formula	symmetry	case	functional	remark	result
aqueous Si-Si bond cleavage of Si(OH)F-Si by HF plus H3O⁺, ten-atom silicon cage capped with H, edge site, as on the (100) face (cluster model)	-	3 additional explicit water molecules, 1 M preassociated etchant, associative pathway	r2SCAN-D4/SMD//B3LYP-D4	this method missed its lab check	ΔG(separated reactants → reactant complex) at 25 °C 23.4 kJ/mol; first transition-state free energy with respect to infinitely separated reactants (silicon–fluorine bond formation and hydrogen transfer, 25 °C) 60.1 kJ/mol; relative Gibbs energy of intermediate 1 (adduct, 25 °C, separated reactants = 0) 42.2 kJ/mol; Gibbs energy ΔG of the second TS (silicon–silicon bond cleavage and hydrogen transfer) relative to the separate reactants at 25 °C 89.6 kJ/mol; ΔG(separated reactants → Int2) at 25 °C, with the bond cleaved and a new substituent on the central atom 70.8 kJ/mol; Gibbs free energy of the product complex relative to the separated reactants at 25 °C -74.3 kJ/mol
amorphous Al2O3 with 7.2 OH per nm²	-	C atom (bonded to H, O and 2 C; one of 4 alike) of intact adsorbed Hf(OiPr)4, coverage 0.45 per nm²	r2SCAN on r2SCAN+rVV10 geometries	one small patch, and a learned potential made the glass; the surface is metastable, as it has a lower form	ground-state QTAIM charge of C 0.60 e; Bader charge on C in the core-hole state, including the charge of the hole -0.51 e; ΔN_Bader of the adsorbate (core-hole state minus ground state, overestimates charge transfer) 0.07; range of initial-state C 1s core-level shifts among like atoms (max − min) 0.57 eV
a-InGaZnO (In:Ga:Zn = 2:2:1)	-	O atom (neighbours Ga at 1.89 Å (which has 4 O), In at 2.13 Å (5 O), In at 2.27 Å (5 O), In at 2.32 Å (5 O)), undefected host, quenched structure no. 7, broadening width 1 eV, energies corrected to reproduce the experimental peak in ZnO	r2SCAN with half a core hole	not checked against measurements; a learned potential made the glass	X-ray absorption cross-section σ at O K-edge peak 1 of 4 1.25 Mb; maximum cross-section σ_max of O K-edge absorption peak 2 of 4 0.82 Mb; O K-edge XANES intensity at the top of peak 3 of 4 (as a cross section) 0.82 Mb; O K-edge absorption cross section at the 4th of 4 peaks 0.45 Mb
ordered Mg0.125Zn0.875Se	F-43m	Hf_Zn center, ordered alloy, Wyckoff position 4b coordinated by 4 Se atoms at 2.47 Å on average, using elemental reservoirs	r2SCAN with HSE06 band edges	a lower state may be missing; not checked against measurements	formation energy ΔE_f with the Fermi level at the center of the bandgap -0.06 eV; most stable charge state with the Fermi level at midgap 2 e
HCO adsorbed on Ir(111) precovered with 3.9 CO per nm²	-	1.03 nm² cell	rev-vdW-DF2	-	shortest interfacial C–Ir bond, adsorbate C to surface Ir 1.96 Å; shortest interfacial O–Ir bond, adsorbate O to surface Ir 2.17 Å; carbon–hydrogen bond length in the adsorbate 1.11 Å; carbon–oxygen bond length in the adsorbate 1.26 Å
perovskite CaTiO3 with 1 Sr for Ca and 1 Zr for Ti in 8 formula units	-	one quasi-random cell, stress-free, space group P1	r2SCAN+rVV10	not checked against measurements	average Ca bond length 2.476 Å; minimum bond length around Ca 2.302 Å; effective coordination number of Ca 7.6; largest calcium shift from the ideal position 0.30 Å; average Sr bond length 2.602 Å; minimum bond length around Sr 2.412 Å
wurtzite Al0.67Sc0.33N alloyed with Zn and Si at 8.33% and 8.33% of the cation sites, respectively	-	fully relaxed, single Al24Sc16Si4Zn4N48 SQS	PBEsol	the same calculation in HSE06 missed its lab check	calculated band gap E_g (counting any defect levels) 2.40 eV
unsupported ultrathin film of rutile-phase SnO2 (P42/mnm) consisting of 4 cation planes parallel to (110)	-	2 by 1 cell, top and bottom faces each with 2 × (peroxidic O added) per 43 Å² cell	r2SCAN+rVV10	not checked against measurements	cation layer 1 effective coordination number (layers numbered from the surface, mean of top and bottom) 5.9; cation layer 2 effective coordination number (layers numbered from the surface, mean of top and bottom) 6.0
reaction MoH2Cp2* → MoH2(cyclo[CCHCHCHCH])(Cp)* + H* on Mo(110) precovered with 1.7 (Cp) per nm²	-	simulation cell of 1.75 nm² in the surface plane	RPBE//rev-vdW-DF2	an adsorbate's ring lies on the surface, and has nearly left its metal	E_TS − E_IS, with the adsorbed reactant as initial state 0.99 eV
surface step H2O* + Cl* → HCl* + OH* on the Al/Cu-terminated (001) surface of η2-CuAl, indexed with b < c < a	-	-	harmonic transition-state theory on optB88-vdW//rev-vdW-DF2	the same calculation in rev-vdW-DF2 missed its lab check on barriers; a lower minimum lies just before the saddle	log10(k_f/s⁻¹) at 200 °C, per site at unit coverages 5.0; log10(k_f/s⁻¹) at 300 °C, per site at unit coverages 6.6; log10(k_f/s⁻¹) at 400 °C, per site at unit coverages 7.8
fifth intermediate in the aqueous cleavage of the Si-N bond of Si(NH2)F2-N(SiH3)2 (a cluster model of silicon nitride) by H2PO4⁻	-	3 further explicit waters, etchant at 1 mol/L, associative path; at this point: adduct	ωB97M-V/SMD//B3LYP-D4	-	Wiberg bond index of the Si–N bond to the leaving group 0.43; q_IAO(central Si) 1.86 e; q_IAO(leaving N) -1.09 e
aqueous Si–O cleavage of Si(OH)F2-OH by the H3PO4/H3O⁺ pair	-	3 additional explicit water molecules, 1 M preassociated etchant, associative pathway	ωB97M-V/SMD//B3LYP-D4	this method missed its lab check	gas-phase electronic contribution to the activation free energy at 25 °C 9.1 kJ/mol; continuum solvation contribution to ΔG‡ at 25 °C -36.9 kJ/mol; ZPE contribution to ΔG‡ at 25 °C 13.0 kJ/mol; thermal enthalpy term ΔH‡_therm of the Gibbs energy of activation at 25 °C -5.5 kJ/mol; entropic contribution (−TΔS‡) to the Gibbs free energy of activation at 25 °C 65.7 kJ/mol
a-Si3N4 with 4.3 F/nm² and 4.3 NH/nm²	-	Al atom (bonded to 3 C, and to N of the surface) of intact adsorbed AlMe3, 0.86 nm⁻² coverage	r2SCAN on r2SCAN+rVV10 geometries	one small patch, and a learned potential made the glass; the surface is metastable, as it has a lower form	ground-state QTAIM charge of Al 2.30 e; Bader charge on Al in the core-hole state, including the charge of the hole 2.37 e; ΔN_Bader of the adsorbate (core-hole state minus ground state, overestimates charge transfer) 0.17
gas-phase reaction MoI4 + HCl → MoClI3 + HI	-	-	PW6B95-D3(BJ)//ωB97X-D3(BJ)	the same calculation in ωB97M-V missed its lab check on activation energies; part of the path wasn't followed, so the barrier may be higher	ΔH‡ (298 K, triplet path, vs. separated reactants) 42.6 kJ/mol
shorted MFM stack of CoAl(110)/o-HfO2(001) (Pca21)/CoAl(110)	-	thickness 8 cation planes, CsCl-structured CoAl strained in plane to the ferroelectric, atomically sharp interfaces, monodomain, polarization with respect to the cubic fluorite phase	LDA on r2SCAN+rVV10 geometries	the same calculation in r2SCAN+rVV10 missed its lab check; the electrode is strained by up to 7.3%; includes any change in the interface's bonding	change in electron Schottky barrier height on polarization reversal (P away from minus toward the electrode) -1.18 eV
Ru(0001), with a quarter layer of O in hcp hollows (2×2)	-	band of the antisymmetric Ti-N stretch of N bonded to two C and Ti (mixed with the rock of CH3 bonded to N; one mode per cell) at the reacting site after the step Ti(NMe2)4 → Ti(NMe2)3* + NMe2*, 1.0 nm² cell	PBEsol	not checked against measurements; the product may have lower forms	infrared intensity per cell for polarization perpendicular to the surface 6.6 km/mol
HfZrO4	Pc	Al on Hf's site next to Ti on Hf's site, polar orthorhombic phase, Hf and Zr in alternate (001) planes, charge -2, spin 1/2, about C1 symmetry, nucleus: Al with 6 O at 1.89 to 2.10 Å, part of the defect, 3.61 Å from the atom with the most spin	HSE06	-	quadrupole coupling constant C_Q(²⁷Al) -6.35 MHz; quadrupole asymmetry parameter 0.58; N↑ − N↓ in the atom's Voronoi cell 0.000 electrons
(101)-oriented alpha-cristobalite SiO2 with a silanol number of 4.9 OH/nm2 (all single silanols)	-	reaction O-H* + BCl3 + NH3 → O-BCl2* + NH3·HCl (first ligand exchange), periodic cell with a 1.63 nm² cross section	r2SCAN+rVV10	-	energy of the slab's highest occupied state with respect to vacuum prior to reaction -8.31 eV; energy of the slab's lowest unoccupied state relative to the vacuum level before reaction -1.59 eV
a-InGaZnO (In:Ga:Zn = 2:3:1)	-	Ga atom (bonded to 5 O; 3.66 Å from the defect) at interstitial H (charge -1; as H on metal; nearest metals Ga at 1.5 Å, Ga at 2.4 Å, Ga at 2.8 Å, Ga at 3.1 Å and Ga at 3.3 Å)	HSE06 on r2SCAN geometries	such values missed their lab check; a learned potential made the glass; usually not the lowest form at this charge; includes a lasting rearrangement of the glass	nuclear quadrupole coupling constant C_Q of ⁷¹Ga 13.9 MHz
a-InGaZnO (In:Ga:Zn = 3:1:1)	-	In atom (bonded to 6 O; to 5 O without the defect; 2.91 Å from the defect) at interstitial H (charge -1; as a hydroxyl; nearest metals Zn at 2.4 Å, Zn at 2.7 Å, In at 2.7 Å, In at 2.9 Å and In at 2.9 Å)	LAK on r2SCAN geometries	such values missed their lab check, which had only other elements; a learned potential made the glass; metals trap two of the electrons, and in HSE06 such forms are almost never as stable as charge +1; includes a lasting rearrangement of the glass; the sign means little, as η is near 1	¹¹⁵In NMR quadrupolar coupling parameter C_Q -212 MHz
monoclinic gallium oxide	-	nearest-neighbor Be_Ga–Ti_Ga pair, charge +1, spin 1/2, on the Ga site with 4 O at a mean 1.84 Å and the Ga site with 6 O at a mean 2.00 Å, about Cs symmetry, nucleus: O with 1 Be at 1.92 Å and 2 Ga at 2.10 Å, with the most spin	HSE06	-	N_p↑ − N_p↓ in the atom's PAW sphere 0.722 electrons
Ir_2 supported on non-terminated Ge(100) with a p(2×2) buckled-dimer structure	-	most stable structure found, including reactions with the surface	rev-vdW-DF2	the same calculation in r2SCAN+rVV10 missed its lab check; may include a change of the surface itself; an atom lies within the surface; it reacts with the surface, and a lower structure may well be missing	energy gain per atom on clustering of isolated adatoms (positive if clustering is favorable) 0.01 eV
the reaction SiH4* → SiH3* + H* on Si-terminated tetragonal MoSi2(112) precovered with 1.8 C6H6 per nm²	-	1.65 nm² cell	optB88-vdW//rev-vdW-DF2	the same calculation in rev-vdW-DF2 missed its lab check on clean surfaces' barriers; an adsorbed state may be short-lived	E_a of the reverse step, with the products adsorbed apart as the reference 1.18 eV
a-InGaZnO (In:Ga:Zn = 1:4:1)	-	O atom (bonded to 2 Ga and 1 Zn; 2.54 Å from the defect) at an O vacancy holding two H (charge 0; as two H on metals; the missing O was bonded to 3 Ga and 1 Zn; nearest metals Ga at 1.7 Å, Ga at 2.0 Å, Ga at 2.4 Å, Zn at 2.7 Å and Ga at 3.5 Å)	r2SCAN	such values missed their lab check; a learned potential made the glass	¹⁷O quadrupole coupling constant (C_Q) 5.74 MHz; η (EFG) 0.74